- the aqueous cleavage of the Si-H bond of Si(OSiH3)(SiH3)2-H (a cluster model of silicon's native oxide) by OH⁻, 3 further explicit waters, etchant at 1 mol/L, associative path: r²SCAN-D4/SMD//B3LYP-D4 (remark: this method missed its lab check; in ωB97M-V/SMD it lies below a neighboring minimum, so is no barrier from that side) Gibbs energy of the first transition state relative to the separated reactants (Si-O forms and H transfer, 25 °C) 30.4 kJ/mol
- aqueous silicon–hydrogen bond oxidation in the Si(SiH3)F2–H cluster model of Si with HO2⁻ as the oxidant, stepwise oxidative pathway, 1 M etchant, 3 added explicit waters: DLPNO-CCSD(T)/CBS//B3LYP-D4 plus ωB97M-V/SMD solvation (remark: this method missed its lab check; no saddle was found, so a constrained structure stands in for it) Gibbs energy of the first transition state relative to the separated reactants (Si-O forms, 25 °C) 18.9 kJ/mol
- aqueous oxidation of the Si-Si bond of SiH(OH)-SiH2 in the ring SiH(OH)(SiH2)3 (a cluster model of amorphous silicon) by peracetic acid, stepwise oxidative pathway, 1 M etchant, 3 added explicit waters: r²SCAN-D4/SMD//B3LYP-D4 (remark: this method missed its lab check; in ωB97M-V/SMD it lies below a neighboring minimum, so is no barrier from that side) Gibbs energy of the first transition state relative to the separated reactants (Si-O forms and H transfer, 25 °C) 46.9 kJ/mol
- the aqueous cleavage of the Si-O bond of Si(OSiH3)F2-OSiH3 (a cluster model of SiO2) by HF, 1 further explicit water, etchant at 1 mol/L, associative path: ωB97M-V/SMD//B3LYP-D4 (remark: this method missed its lab check; in ωB97M-V/SMD it lies below a neighboring minimum, so is no barrier from that side) Gibbs energy of the first transition state relative to the separated reactants (Si-F forms and H transfer, 25 °C) 44.8 kJ/mol